Relaxed structures from a DFT study of the reaction Si2Cl6* → 2 SiCl3* on Si-terminated NbSi2(10-12) precovered with 13.7 Si per nm²

They can include metastable forms and reference structures, such as a clean host or a free molecule. Learned potentials proposed many of the starting structures, and made any amorphous part.

A slab (Nb27Si81), relaxed in rev-vdW-DF2 with the first 45 atoms held:
108
Lattice="14.3393 0 0 -4.658 10.7008 0 0 0 30" pbc="T T F"
Si 10.837 1.617 6
Si 6.56 2.243 6.037
Si -0.275 5.184 6
Si 9.787 5.81 6.037
Si 2.952 8.751 6
Si -1.325 9.377 6.037
Si 13.782 0.504 6.487
Si 2.67 4.071 6.487
Si 5.897 7.638 6.487
Nb 8.364 0.541 6.881
Si 4.105 1.081 6.863
Nb 11.592 4.108 6.881
Si 7.332 4.648 6.863
Nb 0.479 7.674 6.881
Si 10.559 8.215 6.863
Nb 0.284 2.986 7.313
Nb 3.511 6.553 7.313
Nb 6.738 10.12 7.313
Nb 1.702 0.082 7.744
Nb 4.929 3.648 7.744
Nb 8.156 7.215 7.744
Si 9.119 3.031 7.763
Si -1.993 6.598 7.763
Si 1.234 10.165 7.763
Si 12.238 1.901 8.138
Si 1.126 5.468 8.138
Si 4.353 9.035 8.138
Si 6.803 2.023 8.588
Si 2.526 2.649 8.626
Si 10.03 5.59 8.588
Si 5.753 6.216 8.626
Si -1.082 9.157 8.588
Si 8.981 9.783 8.626
Si 9.748 0.911 9.076
Si -1.364 4.478 9.076
Si 1.863 8.045 9.076
Nb 4.331 0.947 9.47
Si 0.071 1.487 9.451
Nb 7.558 4.514 9.47
Si 3.298 5.054 9.451
Nb 10.785 8.081 9.47
Si 6.525 8.621 9.451
Nb 10.589 3.393 9.901
Nb -0.523 6.96 9.901
Nb 2.704 10.526 9.901
Nb 11.998 0.482 10.325
Si 5.083 3.427 10.309
Nb 0.889 4.067 10.345
Si 8.328 7.011 10.327
Nb 4.113 7.635 10.322
Si -2.806 10.551 10.319
Si 8.212 2.277 10.7
Si 11.464 5.84 10.703
Si 0.313 9.426 10.701
Si 5.942 5.976 11.138
Si 2.789 2.441 11.173
Si 12.857 3.057 11.154
Si 1.727 6.637 11.161
Si 9.242 9.549 11.17
Si 4.932 10.169 11.187
Si 9.009 4.884 11.604
Si 5.752 1.339 11.671
Si -2.137 8.412 11.657
Nb 0.311 1.324 12.123
Si 10.41 1.905 12.11
Nb 3.541 4.957 12.067
Si -0.747 5.5 12.116
Si 2.488 9.039 12.104
Nb 6.748 8.489 12.159
Nb 3.334 0.239 12.423
Nb 6.585 3.794 12.405
Nb 9.773 7.343 12.509
Si 12.221 0.191 12.904
Si 1.227 3.775 12.88
Nb 11.206 4.434 12.929
Si 4.215 7.476 12.92
Nb 0.083 8.034 12.921
Nb 7.995 0.864 12.964
Si 7.474 6.152 13.076
Si 4.283 2.688 13.255
Si -3.558 9.683 13.357
Si 8.854 3.313 13.545
Si 12.775 2.499 13.564
Si 1.001 10.433 13.563
Si 1.712 6.026 13.673
Si -2.217 6.793 13.747
Si 5.334 10.123 13.821
Si 8.49 8.688 14.381
Si 1.578 1.937 14.451
Si 4.363 5.614 14.529
Si 6.011 7.656 14.613
Si -1.535 9.759 14.745
Si 13.979 0.353 14.779
Si 6.788 4.789 14.947
Si 8.863 6.265 15.117
Si 3.798 1.34 15.21
Si 1.458 7.869 15.202
Si 3.254 9.528 15.244
Si 0.792 4.187 15.279
Si -1.722 4.024 15.38
Si 6.687 0.799 15.534
Si 8.8 1.929 15.506
Si 10.074 4.191 15.509
Si -0.985 7.665 15.632
Si 10.776 0.637 15.79
Si 2.459 5.822 16.132
Si 12.815 1.742 16.381
Si 5.306 9.15 16.385
